DFT results

AuBe5-type ZrNi5
functional: PBE+D3
spin moment of zirconium: 0.01 μB
spin moment of nickel: 0.24 μB

Zr3Al (space group Pm-3m)
functional: vdW-DF-cx
spin moment of zirconium: 0.00 μB